According to PET-MAD-S 1.6+D3(BJ) (machine-learned potential), monoclinic Sb6S4Te5 (space group C2/m, monoclinic) (remark: without LO-TO splitting) has a highest optical phonon frequency at Γ of 245 cm^-1.

At the PBEsol level, the point defect Pb(Al) in tetragonal Zn2AlTe4 (space group P-42m, tetragonal) (substitution level 1/4) shows a near-Fermi-level density of states (DOS, window half-width ≈ 0.4 eV) of 0.511 states/eV per atom.

At the PBEsol level, tetragonal TaWMo (100) (space group I4mm, tetragonal) (12.7-Å-thick slab) shows an electron work function of 4.28 eV.

At the PET-OMAD-S (machine-learned potential) level, monoclinic Na2LaSbS4 (space group P2/m, monoclinic) shows a B0 of 29 GPa.

At the HSE06 level, the point defect Pb(Sn) in monoclinic Ca2SnTe3 (space group C2/m, monoclinic) (substitution level 1/5) shows a calculated widest gap in the density of states around EF of 1.690 eV and a calculated energy separation between the highest filled and lowest empty states of 1.690 eV.

At the r2SCAN level, V substituting for Ti in TiAlN (space group I-4m2) (1 in 10) shows a substitutional energy of 0.50 eV.

According to N12, a neutral Fe-on-Pd antisite (next to 12 Pd) in FePd7 (space group Fm-3m) (32-atom cell) has a near-Fermi-level density of states (DOS, window half-width ≈ 0.4 eV) of 1.243 states/eV per atom, a spin polarization ratio near the Fermi energy of -34.95 %, a net spin magnetic moment per cell of 24.53 μB and a largest local magnetic moment (spin contribution) of 3.193 μB.

According to N12, rhombohedral La2Ru3Ni (space group R-3m, rhombohedral) (remark: doubtful: the average over energy may be far from the value at the Fermi level itself, and can even change the other way) has a near-Fermi-level density of states (DOS, window half-width ≈ 0.4 eV) of 0.953 states/eV per atom.

According to LDA, tetragonal NbSn2 (100) (space group I4/mcm, tetragonal) (10.3-Å-thick slab) has an electron work function of 4.72 eV.

According to HSE06, rhombohedral ordered AlAs0.4Sb0.6 (space group R3m, rhombohedral) has a calculated Eg of 1.28 eV.

At the LDA (VWN) level, rhombohedral MoPd2 (0001) (space group R-3m, rhombohedral) (13.5-Å-thick slab) shows a near-Fermi-level density of states (DOS, window half-width ≈ 0.2 eV) of 1.109 states/eV per atom.

At the HISS level, orthorhombic MgHg2S3 (010) (space group Imm2, orthorhombic) (12.3-Å-thick slab) shows a VBM depth below vacuum of 6.98 eV.

At the SevenNet-0 (machine-learned potential) level, the neutral point defect As(P) (site 1 of 2) in rhombohedral Al3BP2As2 (space group R3m, rhombohedral) (vs. pure elements, 32 atoms/cell) shows a ΔEf of 0.49 eV.

At the r2SCAN level, a neutral Pd vacancy in SrPd2Au4 (space group I4/mmm) (28-atom cell) shows a near-Fermi-level density of states (DOS, window half-width ≈ 0.4 eV) of 0.307 states/eV per atom.

According to PBEsol, Zn3HgS2Se2 (space group C2) has an effective mass of electrons of 0.09 m0.

According to HSEsol+SOC, rhombohedral ZnInAsTe (11-20) (space group R3m, rhombohedral) (10.7-Å-thick slab) has a calculated Eg of 1.35 eV.

According to r²SCAN+rVV10, a neutral Se-on-Hf antisite in HfPtSe2Te2 (space group P-3m1) (24-atom cell, from the pure elements) has a ΔEf of 4.12 eV.

According to r2SCAN, the point defect Fe(Te) in alpha-TeO2 (substitution level 1/16) (remark: doubtful) has a substitutional energy of 0.32 eV.

At the TM level, trigonal Rb2LiRhBr6 (space group P-3m1, trigonal) shows a calculated min. direct gap of 1.765 eV.

According to rev-vdW-DF2, WSSe (space group Pnnm) has a hole conductivity effective mass (directional harmonic mean) of 0.806 m0.

At the PBEsol level, the neutral point defect Va(As) (site 2 of 2) in monoclinic ordered In0.75Al0.25P0.75As0.25 (space group Cm, monoclinic) (simulation box of 32 atoms) (remark: doubtful: it relaxed to a cell whose proportions differ from the given one's by over 8%) shows a calculated widest gap in the density of states around EF of 0.259 eV and a calculated energy separation between the highest filled and lowest empty states of 0.000 eV.

At the PBEsol level, the (0001) surface of C40 TaGe2 (space group P6422) (9.0 Å film) shows a surface energy per unit area of 2.03 J m⁻².

At the PBEsol level, orthorhombic NiSbO2 (010) (space group C222_1, orthorhombic) (8.4-Å-thick slab) shows a net spin moment of 0.14 μ_B/atom.

According to HSE06, the neutral point defect Cu(i) in LaBSiO5 stillwellite (space group P3_1, trigonal) (simulation box of 24 atoms) (remark: doubtful: the result may have an error that comes from the set-up or the analysis) has a largest local magnetic moment (spin contribution) of 0.085 μB.

At the PBEsol level, the (100) surface of ZrRuPdGa (space group I-4m2) (6.3 Å film) shows a near-Fermi-level density of states (DOS, window half-width ≈ 0.2 eV) of 0.763 states/eV per atom.

At the MACE-MPA-0 (machine-learned potential) level, the neutral point defect Va(Zn) (next to 4 S) in tetragonal Cd3Zn3S4Se2 (space group P-4m2, tetragonal) (vs. pure elements, 24 atoms/cell) shows a ΔEf of 3.62 eV.

At the r2SCAN level, tetragonal La2Rh3ZnSi4 (space group P-4m2, tetragonal) shows a length of lattice vector a of 4.232 Å and a c-axis lattice parameter of 9.963 Å.

At the HSE06 level, tetragonal ordered Hf0.5Zr0.5SnS4 (space group I-4m2, tetragonal) shows a length of lattice vector a of 8.383 Å, a c-axis lattice parameter of 8.041 Å, a crystal density of 4.488 g/cc, an average nearest-neighbour interatomic distance of 2.424 Å and a smallest interatomic separation of 2.382 Å.

According to r2SCAN, triclinic ZnN6 (space group P1, triclinic) has a calculated widest gap in the density of states around EF of 3.968 eV and a calculated energy separation between the highest filled and lowest empty states of 3.968 eV.

According to r²SCAN+D3(BJ), the neutral point defect Va(Ga) (site 3 of 4) in monoclinic InGa4NAs4 (space group Cm, monoclinic) (vs. pure elements, 30 atoms/cell) has a ΔEf of 3.57 eV.

According to r2SCAN, the point defect Ga(B) in tetragonal ThRh2B2C (space group I4/mmm, tetragonal) (substitution level 1/10) has a substitutional energy of 1.73 eV.

At the SevenNet-0 (machine-learned potential) level, ThCr2Si2-type SrRh2As2 (100) (6.0-Å-thick slab) shows a surface energy per unit area of 0.92 J m⁻².